[r²SCAN] Pd6Sc5Y [P4/mmm, No. 123]: crystallographic density D_x = 7.15 g/cc, formation energy ΔE_cp relative to the most competing phases = 10 meV/atom, cohesion energy = 4.97 eV atom⁻¹, N(E_F) = 0.58 per eV per atom
[r2SCAN+rVV10] Cu2O [Pn-3m]: crystallographic density D_x = 6.28 g/cc, cohesion energy = 4.19 eV atom⁻¹; vs observed: density = 6 g/cm³ (293 to 298 K), cohesive energy = 3.77 eV per atom (heats of formation)
[GGA-PBEsol] ErIrP [Pnma]: crystallographic density D_x = 13.31 g/cc, formation energy ΔE_cp relative to the most competing phases = 6 meV/atom, N(E_F) = 0.46 per eV per atom
[r²SCAN] AlFeB [Pmma, No. 51]: crystallographic density D_x = 5.34 g/cc, formation energy ΔE_cp relative to the most competing phases = 135 meV/atom, cohesion energy = 4.96 eV atom⁻¹, N(E_F) = 0.33 per eV per atom
[r²SCAN] PbAu2P2 [Cmcm, No. 63]: crystallographic density D_x = 10.41 g/cc, formation energy ΔE_cp relative to the most competing phases = -37 meV/atom, cohesion energy = 3.47 eV atom⁻¹, N(E_F) = 0.34 per eV per atom
[r²SCAN] Sr2NbO4 [I4/mmm]: crystallographic density D_x = 5.40 g/cc, formation energy ΔE_cp relative to the most competing phases = 28 meV/atom, cohesion energy = 6.10 eV atom⁻¹, N(E_F) = 0.24 per eV per atom
[GGA-PBEsol] In3Ti2 [P4/m, No. 83]: crystallographic density D_x = 7.60 g/cc, formation energy ΔE_cp relative to the most competing phases = 36 meV/atom, N(E_F) = 0.69 per eV per atom
[r2SCAN+U] orthorhombic perovskite UNaO3: crystallographic density D_x = 7.27 g/cc, formation energy ΔE_cp relative to the most competing phases = -56 meV/atom; vs observed: density = 7.2 g/cm³ (orthorhombic CaTiO3 type, X-ray density, X-ray powder diffraction)